Computed values

## ordered Rb0.5K0.5Cl (Fm-3m, No. 225)
DFT-HSE06 results
computed largest Eg near the Fermi energy: 6.339 eV
computed energy gap between occupied and unoccupied states: 6.339 eV

## CoFeMn2C4 (C2, No. 5)
DFT-r2SCAN results
mean density of states in a window of roughly ±0.4 eV centred on EF: 0.513 states/eV per atom
spin polarization near the Fermi level: -7.67 %
maximum spin magnetic moment on a single atom: 2.143 Bohr magnetons

## Bi4Y5Se (I4/m, No. 87), (110) surface plane, 20.6 Å film
DFT-PBEsol results
computed band gap: 0.00 eV

## SnPb2CaTe4 (P2/m, No. 10)
AM05 results
remark: doubtful: it includes the strain energy of another functional's geometry
formation energy per atom: -0.64 eV/atom

## RhNaF6 (Fm-3m, No. 225)
DFT-PBEsol results
computed band gap: 0.00 eV

## CuAu4Sr2Si3 (P-4m2, No. 115)
OFR2 results
mean density of states in a window of roughly ±0.4 eV centred on EF: 0.352 states/eV per atom

## AuCu3-type Sn3U
DFT-HSE06 results
remark: not the ground state; doubtful
spin polarization near the Fermi level: 12.59 %
maximum spin magnetic moment on a single atom: 2.458 Bohr magnetons

## Mo15Nb (Pm-3m, No. 221), neutral vacant Mo site (Va_{Mo}) (site 2 of 4), 32-atom cell, Mo-rich
DFT-HSE06 results
remark: doubtful: it includes the strain energy of another functional's geometry
formation energy: 3.94 eV

## anticotunnite lithium oxide, (010) surface plane, 7.7 Å film
optB88-vdW results
EA: 1.56 eV

## Zn8Pd (I4/mmm, No. 139)
r²SCAN+SOC results
mean density of states in a window of roughly ±0.4 eV centred on EF: 0.244 states/eV per atom

## chalcopyrite zinc tin arsenide (I-42d, No. 122), substitutional P impurity at the As site (P_{As}), 1 in 16
DFT-HSE06 results
remark: doubtful: it includes the strain energy of another functional's geometry
substitutional energy: 0.08 eV

## Ni2ZrSc (Fm-3m, No. 225), neutral Zr on the Ni site (Zr_{Ni}), 32-atom cell, from the pure elements
DFT-r2SCAN results
remark: doubtful
formation energy: 2.85 eV

## CoTa3HfZr (I4/mmm, No. 139)
DFT-HSE06 results
computed band gap: 0.00 eV

## Pt2PdTe6 (P-31m)
rVV10 results
mean density of states in a window of roughly ±0.4 eV centred on EF: 0.426 states/eV per atom

## Cr2Pd9Sb (P4/mmm), neutral C interstitial, 24-atom cell, from the pure elements
DFT-HSE06 results
remark: doubtful: it includes the strain energy of another functional's geometry
formation energy: 1.27 eV

## Al2ZrSi (I4/mmm, No. 139), (100) surface plane, 9.6 Å film
r²SCAN+rVV10 results
work function φ: 4.54 eV